DFT results

We ran r2SCAN with half a core hole on an O atom (neighbours Ga at 1.81 Å (which has 4 O), Ga at 1.92 Å (5 O), Zn at 1.94 Å (4 O)) in amorphous Ga-Zn oxide (Ga:Zn = 1:1) (defect-free, quenched sample 3, 1 eV broadening, energy scale calibrated to ZnO's measured peak) (remark: not checked against measurements; a learned potential made the glass) and found that its peak cross-section of the O K-edge absorption (1st of 3 peaks) is 1.16 Mb, its peak cross-section of the O K-edge absorption (2nd of 3 peaks) is 0.97 Mb and its peak cross-section of the O K-edge absorption (3rd of 3 peaks) is 0.96 Mb.
We ran LAK with a full core hole on r2SCAN geometries on an O atom (neighbours In at 2.04 Å (which has 4 O), In at 2.10 Å (5 O), In at 2.34 Å (5 O), In at 2.47 Å (6 O); 2.39 Å from the defect) at an O vacancy (charge +2; the missing O was bonded to 3 In and 1 Zn; nearest metals In at 2.3 Å, In at 2.3 Å, In at 2.6 Å, Zn at 2.7 Å and In at 3.3 Å) in amorphous In-Zn oxide (In:Zn = 2:1) (1 eV broadening, energy scale calibrated to ZnO's measured peak) (remark: not checked against measurements; a learned potential made the glass; includes a lasting rearrangement of the glass) and found that its peak cross-section of the O K-edge absorption (1st of 3 peaks) is 1.18 Mb, its peak cross-section of the O K-edge absorption (2nd of 3 peaks) is 0.64 Mb and its peak cross-section of the O K-edge absorption (3rd of 3 peaks) is 0.48 Mb.